Computed values

[DFT (r2SCAN)] IrCu2O4 in #10: volume = 11 Å³ per atom